DFT results

At the DFT-r2SCAN level, a film of largely disordered HfNi on amorphous ZrO₂, interfacial oxygen 2 nm⁻² (remark: a learned potential made the glass) shows a work function of the parted electrode of 3.730 eV and a unrelaxed work of separation of 4.550 J/m².